With Boltzmann transport in two models of scattering (r2SCAN's bands fitted to HSE06's, with spin-orbit coupling), we obtain for the thallium bismuth sulfide TlBiS4 in Ibca, orthorhombic (temperature: 900, bands: hse06, doping: 19) a two-signed thermoelectric power at T = 900 K of -16 μV K⁻¹. Calculations on Zr7I6Br8 in R3, rhombohedral (temperature: 900, bands: hse06, doping: 19) with Boltzmann transport in two models of scattering (r2SCAN's bands fitted to HSE06's, with spin-orbit coupling) yield a two-signed thermoelectric power at T = 900 K of 219 μV K⁻¹. Calculations on Sn4TeSe7 in R3m (temperature: 900, bands: hse06, doping: 19) with Boltzmann transport in two models of scattering (r2SCAN's bands fitted to HSE06's, with spin-orbit coupling) yield a two-signed thermoelectric power at T = 900 K of -159 μV K⁻¹. Calculations on the zinc bismuth antimonide Zn2BiSb3 in P41, tetragonal (temperature: 900, bands: hse06, doping: 19) with Boltzmann transport in two models of scattering (r2SCAN's bands fitted to HSE06's, with spin-orbit coupling) yield a two-signed thermoelectric power at T = 900 K of 0.0 μV K⁻¹.